DFT results

BiSbTe3, sheet, +3.2% biaxial strain in its plane | GGA-PBEsol | mean nearest-neighbour distance: 3.064 angstrom | vertical height h between the lowest and highest atoms: 7.177 angstrom | minimum first-shell coordination distance d_min of Bi: 3.061 angstrom | d_max from Bi to its first coordination shell: 3.241 angstrom
Sc3B5Sb8 [P3m1], on the lattice of Al3B5Sb8 | PBE+D3(BJ) | mean nearest-neighbour distance: 2.320 angstrom | average distance from the Sc site to its first coordination shell: 2.829 angstrom